Calculated properties

## Mn₂RhZn in F-43m, #216
DFT-r2SCAN results
magnetic moment per atom: 0.00 μ_B/atom

## CeRh₂B₂C in I4/mmm, #139
DFT-r2SCAN results
magnetic moment per atom: 0.00 μ_B/atom

## Ca₂CoSn₈ in P4/mmm, #123
DFT-r2SCAN results
magnetic moment per atom: 0.00 μ_B/atom

## W₂Fe₂₁P₆ in Fm-3m, #225
DFT-r2SCAN results
magnetic moment per atom: 1.30 μ_B/atom